Calculations on Ga_Al–Y_Al in α-Al2O3 (charge +1, spin 1/2, about C1 symmetry, nucleus: O with 3 Al at 1.87 to 2.00 Å, with the most spin) with r2SCAN on HSE06 geometries (remark: in a test radical the isotropic part was over 25% off the all-electron value) yield a ¹⁷O isotropic hyperfine coupling constant of -77.0 MHz and a uniaxial hyperfine constant b of the oxygen-17 nucleus (A∥ = a + 2b) of -94.8 MHz.